crystal & system & method & remark & result \\
\hline
surface decomposition of Ni(CH$_{2}$CHCH)* to Ni* + CH$_{2}$CHCH* on the mixed Ni/Si termination of NiSi(111) & - & optB88-vdW//rev-vdW-DF2 & this method puts whole depositions too far uphill & reaction energy (each species adsorbed separately) -0.06 eV \\
bare TiN(100) & reaction [C4H9N]H* + Ru(EtCp)2 → [C4H9N]Ru(EtCp)* + EtCpH (Ru(EtCp)2 = bis(ethylcyclopentadienyl)ruthenium) at a full inhibitor layer of butylamine (bound by BuNH2 → C4H10N* + ½ H2; 5.6 per nm²), less one molecule per cell,, 1.78 nm² cell & optB88-vdW//r2SCAN+rVV10 & not checked against measurements; a lower path may exist; from a constrained structure, not a true saddle & transition-state energy (relative to the separated reactants) 5.38 eV; activation barrier (from the adsorbed state) 6.51 eV \\